According to DFT-PBEsol, Ga₂Sc₂InYN₆ [Cm] has an electron effective mass of 0.53 m_0.
At the r²SCAN-L level, Zn₂Pt₆N [Fm3̄m] shows a density of electronic states g(E) within roughly 0.2 eV on either side of the Fermi level of 0.585 states/eV per atom.
According to MS0, PtWS₃Se [P3m1] has a density of electronic states g(E) within roughly 0.2 eV on either side of the Fermi level of 0.147 states/eV per atom.
According to MACE-MPA-0 (machine-learned potential), Cu3AsS4 [Pmn21] (+1% biaxial strain in the (100) plane) (remark: without LO-TO splitting) has a highest Γ-point phonon frequency of 291 cm-1.
According to DFT-r2SCAN, SnInSb [P3m1] has a lattice parameter along the a axis of 4.289 Å, a length of lattice vector c of 5.511 Å, a ρ of 6.719 g cm⁻³, an avg. NN distance rNN of 3.020 Å and a mean interatomic distance between tin and its 6 nearest neighbouring atoms of 3.078 Å.
In experiments on unstrained BeS (ZnS type, F-43m), the density is 2.36 g/cm³. According to DFT-HSE06, zinc-blende BeS [F-43m] (+1% biaxial strain in the (110) plane) has a ρ of 2.350 g cm⁻³, an avg. NN distance rNN of 2.106 Å, a min. S–1NN distance of 2.106 Å, a first-shell S bond distance (max.) of 2.118 Å and a lattice strain Δd/d0 of the (110) planes of -0.437 %.
According to MACE-MPA-0 (machine-learned potential), CdHgC4N4Se3S [P1] has a softest optical mode frequency at q = 0 (negative if unstable) of 31.22 cm-1.
According to DFT-r2SCAN, AlGa₂B₂P₅ [R3m] has a formation energy of -0.3 eV/atom.
At the PET-OMat-S (machine-learned potential) level, Au₃LaGe [Cm] shows a B0 of 86 GPa.
According to DFT-r2SCAN, Fr2MnI2Cl4 [I4/mmm] (+1% biaxial strain in the (001) plane) has a net magnetization of 0.3 μ_B/atom.
Experiment gives BaWO4 (scheelite, I41/a) at ambient pressure a static permittivity of 8.1 (ceramic, microwave frequency). According to DFT-PBEsol, scheelite-type BaWO4 [I41/a] (at 4.5 GPa) has an εs of 9.
At the DFT (LDA) level, MgMn2Se2Te [Imm2] (remark: not the ground state; doubtful: the gap is so narrow that the bands may be inverted) shows an orientationally averaged effective hole mass (harmonic average) of 0.256 m_0.